Simulation summary

Q: What does r2SCAN+rVV10 give for the reaction Si-O + H2 → Si-H + H-O of one molecule with one Si-O bond in amorphous SiO2 of ordinary density, built by bond switching (at one 1.6 Å bond picked as typical, with the attacked Si bonded to 4 O, and the leaving O to 2 Si at an angle of 147° to the bond) (remark: not checked against measurements; the glass is a bond-switching model)?
A: The energy of the molecule beside the bond before it reacts (relative to the free gas and the empty glass) is -0.11 eV.

Task: estimate the ωB97M-V//r2SCAN+rVV10 result for O3 adsorbed on clean zinc-blende ZnS(110) (coverage 0.82 per nm², reacted: split into 3 × O (on S and Zn), 2 O-O bonds opened) (remark: the same calculation in r2SCAN+rVV10 missed its lab check; other products may be lower).
Answer: reactive adsorption energy from the gas (negative if exothermic) -7.22 eV

Task: estimate the DFT (r2SCAN) result for cleavage along a (100) plane doped with Fe at Mo sites in Mo (Im-3m) (2.52 Fe per nm² or 1 per 4 primitive cells of the plane, neutral cell, cut between atomic planes 1.58 Å apart) (remark: r2SCAN probably overstates the clean faces' magnetism).
Answer: rigid separation energy (at a rigid opening of 0.25 Å) 0.407 J/m², rigid separation energy (at a rigid opening of 0.45 Å) 1.105 J/m², rigid separation energy (at a rigid opening of 0.65 Å) 1.920 J/m², rigid separation energy (at a rigid opening of 0.9 Å) 2.927 J/m², rigid separation energy (at a rigid opening of 1.4 Å) 4.567 J/m² and rigid separation energy (rigidly separated, far apart) 7.153 J/m²

Q: What does ωB97M-V/C-PCM//B3LYP-D4 give for the Ge–Si oxidation reaction between ClO⁻ and the GeH2(OH)–SiH3 molecular cluster model of SiGe in aqueous solution (3 further explicit waters, etchant at 1 mol/L, multistep oxidation) (remark: this method missed its lab check; only the oxidant's O transfer was searched, and its Cl transfer may be much faster; ωB97M-V's barriers for Ge and SiGe are far above those from measured etch rates)?
A: The Gibbs energy barrier at 25 °C (largest rise from the reactants or any minimum reached first) is 39.0 kJ/mol and the log10 of the Eyring rate per bond in s⁻¹ (25 °C, 1 mol/L of etchant) is 6.0.

Task: estimate the transition-state theory on HSE06-D3(BJ)//r2SCAN+rVV10 result for the reaction Ge2H6(g) → Ge2H5* + H* (dissociative adsorption) at two top atoms that face each other across a trough (bare Si and bare Si) on otherwise H-covered Si(110) (1.25 nm² cell) (remark: r2SCAN+rVV10 missed its lab check on barriers; a barrierless path may exist).
Answer: log10 of the rate of crossing the barrier in s⁻¹ (from the gas at 1 Torr, per free site, 400 °C) 4.2, log10 of the rate of crossing the barrier in s⁻¹ (from the gas at 1 Torr, per free site, 600 °C) 3.6, log10 of the rate of crossing the barrier in s⁻¹ (from the gas at 1 Torr, per free site, 800 °C) 3.2, log10 of the rate of crossing the barrier in s⁻¹ (from the gas at 1 Torr, per free site, 1000 °C) 3.0, log10 of the rate constant of crossing the barrier in s⁻¹ (from the adsorbed state, 400 °C) 11.9 and log10 of the rate constant of crossing the barrier in s⁻¹ (from the adsorbed state, 600 °C) 12.0

Task: estimate the rev-vdW-DF2 result for B absorbed interstitially beneath the Si-terminated (10-11) surface of hexagonal MoSi2 (1.4 B atoms/nm², most stable site 2.15 to 4.3 Å deep).
Answer: largest displacement of a host atom 0.40 Å and strain energy of the host lattice 1.90 eV

Q: What does DFT (r2SCAN) give for Sc on Hf's site next to W on Hf's site in monoclinic HfO2 (P21/c) (charge +1) (remark: such values missed their lab check)?
A: The initial-state O 1s binding-energy shift from the perfect crystal (one atom 1.2 Å from the defect's centre) is 0.79 eV, the initial-state O 1s binding-energy shift from the perfect crystal (one atom 1.3 Å from the defect's centre) is 1.26 eV, the initial-state O 1s binding-energy shift from the perfect crystal (one atom 2.4 Å from the defect's centre) is 1.53 eV, the initial-state O 1s binding-energy shift from the perfect crystal (one atom 2.5 Å from the defect's centre) is -0.10 eV, the initial-state O 1s binding-energy shift from the perfect crystal (one atom 2.6 Å from the defect's centre, the lower in value of 2 sorts there) is 0.05 eV and the initial-state O 1s binding-energy shift from the perfect crystal (one atom 2.6 Å from the defect's centre, the higher in value of 2 sorts there) is 0.38 eV.

Q: What does PBEsol ΔSCF on r2SCAN+rVV10 geometries give for an N atom (in a molecule with no bond to the surface; bonded to 2 C and W; one of 2 alike) of intact adsorbed W(NtBu)2(NMe2)2 on Si3N4(0001) (β phase, NH2: 6.0 nm⁻², NH: 6.0 nm⁻²) (coverage 0.67 per nm²) (remark: not checked against measurements)?
A: The core-level N 1s binding-energy shift (relative to N bonded to 2 C and W in gaseous W(NtBu)2(NMe2)2) is -0.76 eV.

Q: What does r2SCAN+rVV10 give for a Pd adatom on Pt(100) (remark: this method missed its lab check on barriers)?
A: The hopping diffusion barrier in the easiest direction is 0.853 eV and the barrier for exchange with a surface atom is 0.674 eV.

Q: What does hybrid DFT (HSE06) give for the vacancy-Se pair (V_Ga–Se_As) in zinc-blende GaAs (charge -1, spin 1/2, about Cs symmetry, nucleus: As with 4 Ga at 2.45 to 2.47 Å, 4.16 Å from the atom with the most spin, mean of 2 alike) (remark: probably depends on the cell's size; the isotropic part lacks core polarization; in a test radical the isotropic part was over 25% off the all-electron value)?
A: The principal ⁷⁵As hyperfine value (smallest in size) is -2.46 MHz, the principal ⁷⁵As hyperfine value (middle in size) is -2.68 MHz and the principal ⁷⁵As hyperfine value (largest in size) is 23.9 MHz.

Task: estimate the PBEsol on r2SCAN geometries result for Ru-site Re in amorphous Ru50Ti50 (mean over sites) (remark: not checked against measurements; a learned potential made the glass).
Answer: substitution energy (against bulk Re and bulk Ru) 0.55 eV

Task: estimate the PBEsol on rescaled r2SCAN geometries result for a substrate-free layer, 1.86 nm thick, parallel to the (110) plane of RuSi (Pm-3m) (9 atomic layers, 300 K, current along [001]) (remark: not checked against measurements).
Answer: ballistic conductance per width 16.3 G₀/nm, ballistic conductance per cross-sectional area 0.682 ×10¹⁵ S/m², ratio to the bulk's ballistic conductance per area 1.50 and ratio to the bulk's conductivity (at the same constant relaxation time) 1.07

Task: estimate the r2SCAN ΔSCF on r2SCAN+rVV10 geometries result for an Al atom (in a molecule with no bond to the surface; bonded to 3 C) of intact adsorbed AlEt3 on (0001) surface of ruthenium with every fcc hollow occupied by one hydrogen atom (coverage 0.99 per nm²) (remark: not checked against measurements; a charge-transfer final state, so the main line may lie higher).
Answer: core-level Al 2p3/2 binding-energy shift (relative to Al bonded to 3 C in gaseous AlEt3, after adding the adsorbate-free surface's work function) -1.73 eV and final-state (screening) part of the Al 2p3/2 shift (relative to Al bonded to 3 C in gaseous AlEt3, after adding the adsorbate-free surface's work function) -1.75 eV

Q: What does HSE06-D3(BJ)//r2SCAN+rVV10 give for the ligand transfer F* + SOCl2 → Cl* + SOFCl, which hands Cl to a top Hf atom (originally bonded to 6 F) on non-crystalline HfF4 (1.39 nm² cell) (remark: r2SCAN+rVV10 missed its lab check on barriers; a lower path may exist; one site of one small amorphous model; the barrier may be largely the molecule's release from another site)?
A: The activation barrier (from the adsorbed state) is 1.00 eV, the transition-state energy (relative to the separated reactants) is 0.01 eV, the reverse barrier (from the adsorbed products) is 0.22 eV and the overall barrier (largest rise from any state to a later one, desorption included) is 1.08 eV.

Q: What does r2SCAN+rVV10 give for a surface In atom (bonded to 3 P, and to N of the adsorbate; 0.4 Å below the adsorbate-free surface's top heavy atom) beside intact adsorbed pyridine on bare (110) face of InP (coverage 0.68 per nm²)?
A: The shortest bond length In-P is 2.54 Å, the longest bond length In-P is 2.55 Å and the bond length In-N (to the adsorbate) is 2.31 Å.

Q: What does hybrid DFT (HSE06) give for Al on Si's site next to vanadium (V, which isn't a vacancy) on Si's site in 4H-SiC (P63mc) (4H polytype, charge -1, spin 1/2, on the hexagonal site of Si and the quasi-cubic site of Si, about Cs symmetry, nucleus: Si with 4 C at 1.85 to 1.90 Å, 3.11 Å from the atom with the most spin, mean of 2 alike) (remark: the isotropic part lacks core polarization)?
A: The isotropic ²⁹Si hyperfine coupling a is -22.7 MHz and the axial ²⁹Si hyperfine coupling b (A∥ = a + 2b) is -1.65 MHz.

Task: estimate the r2SCAN ΔSCF on r2SCAN+rVV10 geometries result for an N atom (in C3H8N; bonded to 2 C, and to Ti of the surface) of the adsorbed product of the step Zr(NEtMe)4 → Zr(NEtMe)3* + NEtMe* on bare (100) face of TiN (coverage 0.86 per nm²) (remark: not checked against measurements; the product may have lower forms; the hole is probably overscreened in this small cell).
Answer: core-level N 1s binding-energy shift (relative to N bonded to 2 C and Zr in gaseous Zr(NEtMe)4, after adding the adsorbate-free surface's work function) -2.02 eV and final-state (screening) part of the N 1s shift (relative to N bonded to 2 C and Zr in gaseous Zr(NEtMe)4, after adding the adsorbate-free surface's work function) -1.93 eV

Q: What does RPBE//r2SCAN+rVV10 give for the reaction AsHC(CH3)3* → AsH* + H* + CH2C(CH3)2(g) (β-hydride elimination; the group's β H atom goes to a surface Sb atom that is three or more bonds from its site) at two bonded surface atoms (Ga-AsHC(CH3)3 and Sb-H) on otherwise bare GaSb(110) (1.58 nm² cell) (remark: not checked against measurements)?
A: The reaction energy (to the separated products) is 1.62 eV.

Q: What does optB88-vdW on rev-vdW-DF2 geometries give for an ordered monolayer of C6H6O (R-OH → RO* + H*, R = phenyl, H* on a surface anion) on wurtzite ZnO, clean (10-10) surface (2.98 molecules per nm², 1 per cell) (remark: not checked against measurements)?
A: The reaction energy per molecule (from the uncoated surface and the gas, negative if favourable) is -2.34 eV.

Task: estimate the DFT (r2SCAN) result for Na diffusion by exchange with a vacancy in TiC (Fm-3m) (on Ti's site, paired with a vacancy of Ti) (remark: not checked against measurements; a lower path may be missing; activation energies built on it missed their lab check).
Answer: migration barrier (in all three dimensions) 4.72 eV and top of the highest hop in which the guest moves (above the lowest guest-vacancy pair) 4.72 eV

Task: estimate the transition-state theory with Eckart tunneling on ωB97M-V//ωB97X-D3(BJ) result for the gas-phase ligand exchange Ti(N(CH3)2)3Cp + Si2H6 → TiH(N(CH3)2)2Cp + CH3N(CH3)SiH2SiH3 (remark: not checked against measurements).
Answer: log10 of the reaction probability per collision (100 °C, high-pressure limit) -14.5, log10 of the reaction probability per collision (200 °C, high-pressure limit) -12.9, log10 of the reaction probability per collision (300 °C, high-pressure limit) -11.8 and log10 of the reaction probability per collision (400 °C, high-pressure limit) -11.1

Task: estimate the LAK on r2SCAN geometries result for bulk BAs (F-43m) in which 1.56% of the arsenic sites are occupied by germanium (impurity density 5.7×10²⁰ cm⁻³) (periodic array of neutral dopants, at the undoped r2SCAN lattice, no spin-orbit coupling) (remark: not checked against measurements).
Answer: dopant scattering potential for holes (rms matrix element times cell volume, between states 0.57 Å⁻¹ apart and 0.35 eV from the band edge) 34 eV Å³

Task: estimate the DFT (r2SCAN) result for interstitial F in amorphous InGaZnO4 (cooled at 270 K/ps) (Fermi level at the conduction band minimum, against ½F2) (remark: a learned potential made the glass; not checked against measurements).
Answer: standard deviation over sites of the formation energy (charge -1) 0.28 eV

Task: estimate the HISS result for a two-Hf-backed O dangling-bond trap near the amorphous HfO2/single-layer MoS2 interface (1.5 Å into the amorphous HfO2 from interface 2, total charge 0, reaction: O-H + H′2 → O-H′ + HH′) (remark: one path at one site in one model; may include a change elsewhere in the stack; not checked against measurements).
Answer: forward barrier 2.13 eV, reverse barrier 1.85 eV and reaction energy (final less initial state) 0.28 eV

Q: What does r2SCAN ΔSCF give for the vacancy-Hf pair (V_Al–Hf_Al) in corundum (Al2O3) (charge -2, atom: O with 3 Al at 1.75 to 1.84 Å, 2.1 Å from the defect) (remark: such values missed their lab check)?
A: The core-level O 1s binding-energy shift (relative to the perfect crystal) is -1.69 eV, the initial-state part of the O 1s shift (relative to the perfect crystal) is -1.89 eV and the final-state (screening) part of the O 1s shift (relative to the perfect crystal) is 0.20 eV.

Q: What does DFT (r2SCAN) give for an O atom (bonded to 2 Ga and 1 Zn; 3.27 Å from the defect) at an O vacancy (charge +2; the missing O was bonded to 1 Ga and 3 Zn; nearest metals Zn at 2.2 Å, Ga at 2.3 Å, Zn at 2.5 Å, Zn at 2.6 Å and Ga at 3.1 Å) in amorphous In-Ga-Zn-O (In:Ga:Zn = 1:3:6) (remark: such values missed their lab check; a learned potential made the glass; includes a lasting rearrangement of the glass)?
A: The quadrupole coupling C_Q of ¹⁷O is 4.49 MHz and the field-gradient asymmetry η is 0.69.

Q: What does DFT (r2SCAN) give for an O atom (bonded to 3 Ga; 2.79 Å from the defect) at an O vacancy (charge 0; the missing O was bonded to 3 Ga and 1 Zn; nearest metals Ga at 1.4 Å, Ga at 1.8 Å, Zn at 2.6 Å, Ga at 2.8 Å and Ga at 3.5 Å) in amorphous Ga-Zn oxide (Ga:Zn = 5:1) (remark: such values missed their lab check; a learned potential made the glass; includes a lasting rearrangement of the glass)?
A: The quadrupole coupling C_Q of ¹⁷O is 6.17 MHz and the field-gradient asymmetry η is 0.54.

Task: estimate the r2SCAN ΔSCF on r2SCAN+rVV10 geometries result for a C atom (in C2H6N; bonded to 3 H and N, and to 2 Ti of the surface) of reacted SiMe2(NMe2)2 (split into C4H10NSi (on Ti), 2 × H (on Ti) and C2H6N (on Ti)) on clean Ti(0001) (coverage 0.84 per nm²) (remark: its lab check passed, but had no case like this; other products may be lower).
Answer: core-level C 1s binding energy (from the Fermi level, calibrated to one measured line) 285.98 eV

Q: What does r2SCAN+rVV10 give for a shorted capacitor of wurtzite Al0.67Sc0.33N (0001) between Ti-ended TiN(111) electrodes (8 cation planes thick, ordered alloy with zigzag chains of the rarer cation, rock-salt TiN strained to fit the film, abrupt single-domain model, polarized from bottom to top, with one added H atom in the layer of cation plane 6 from the bottom, one per 55 Å², neutral cell, planes counted from the interface that the polarization points away from) (remark: not checked against measurements; the electrode is strained by up to 5.6%)?
A: The density of states at the Fermi level in cation plane 7 is 0.0044 per eV per cation and the density of states at the Fermi level in cation plane 8 is 0.015 per eV per cation.

Task: estimate the DFT (r2SCAN) result for a Zn atom (bonded to 3 O and 1 H; to 3 O without the defect; 2.08 Å from the defect) at an O vacancy holding two H (charge 0; as two H on metals; the missing O was bonded to 4 Zn; nearest metals Zn at 1.9 Å, Zn at 1.9 Å, Zn at 1.9 Å, Zn at 2.2 Å and Ga at 3.5 Å) in amorphous In-Ga-Zn-O (In:Ga:Zn = 5:1:6) (remark: such values missed their lab check; a learned potential made the glass).
Answer: quadrupole coupling C_Q of ⁶⁷Zn 46.8 MHz and field-gradient asymmetry η 0.31

Q: What does harmonic transition-state theory on rev-vdW-DF2 give for Ta(CH3O)5(NH3)* dissociation to Ta(CH3O)5(NH2)* + H* over ε-TaN(10-11) with N termination (remark: this method missed its lab check on barriers; the barrier may be too low, as DFT didn't follow the whole path)?
A: The log10 of the forward rate constant in s⁻¹ (200 °C) is 1.8, the log10 of the forward rate constant in s⁻¹ (300 °C) is 3.7, the log10 of the forward rate constant in s⁻¹ (400 °C) is 5.0 and the log10 of the backward rate constant in s⁻¹ (300 °C, per site at unit coverages) is 0.2.

Q: What does DFT (r2SCAN) give for an In atom (bonded to 5 O; 3.80 Å from the defect) at an O vacancy holding one H (charge +1; as H on metal; the missing O was bonded to 1 In, 1 Ga and 2 Zn; nearest metals Ga at 1.9 Å, Zn at 2.3 Å, In at 2.5 Å, Zn at 2.6 Å and Ga at 3.2 Å) in amorphous In-Ga-Zn-O (In:Ga:Zn = 3:2:1) (remark: not checked against measurements; a learned potential made the glass; includes a lasting rearrangement of the glass; without the cell's charged background, about 0.2 eV higher per unit of positive charge; with the core hole its sign may differ)?
A: The initial-state In 1s binding-energy shift (relative to its element's mean in the defect-free film) is 0.36 eV and the initial-state In 1s binding-energy shift (relative to the same atom without the defect) is 0.25 eV.